Q: What does OFR2 give for ZrPt5Cu2 (I4/mmm)?
A: The volume is 14.7 Å3/atom.

Q: What does PBEsol give for PdFe₅Mn₂ (Imm2, orthorhombic) (remark: not the ground state)?
A: The density of states within about 0.2 eV of the Fermi energy is 1.140 states/eV per atom, the degree of spin polarisation around EF is -5.04 % and the largest on-site spin moment is 2.223 μ_B.

Task: estimate the HSE06 result for W3Si2 (P4/mbm) (-1% biaxial strain in the (001) plane).
Answer: volume 14.1 Å3/atom

Task: estimate the HSE06 result for PdCu5Sn2 (Pmm2).
Answer: density of states within about 0.2 eV of the Fermi energy 0.233 states/eV per atom

Task: estimate the HSE03 result for W₂TaS₄Se₂ (P3m1, trigonal) ((0001)-plane biaxial strain: +2.25%).
Answer: density of states within about 0.2 eV of the Fermi energy 0.207 states/eV per atom

Q: What does PBEsol give for TiFeBC (P4/nmm) (remark: not the ground state)?
A: The net spin moment is 0.32 μB per atom.

Q: What does MACE-MPA-0 (machine-learned potential) give for GaCo₃Hf₂ (R3̄m, rhombohedral)?
A: The volume is 14.1 Å3/atom.

Task: estimate the r2SCAN result for AuCs₃Ge₄ (Pmmn, orthorhombic) (-0.5% axial strain in the [010] direction).
Answer: maximum distance from Ge to its first-shell neighbors 2.737 Å and average lateral strain 0.100 %